1. tetragonal Ru$_2$Al$_3$ (I4/mmm, #139), neutral missing Al atom (next to 6 Al and 8 Ru), 45-atom supercell, Ru-rich conditions: SevenNet-l3i5 (machine-learned potential) formation enthalpy 2.39 eV
2. LaNi2P2 (I4/mmm), neutral La vacancy, 25-atom cell, from the pure elements: MACE-MPA-0 (machine-learned potential) formation enthalpy 3.99 eV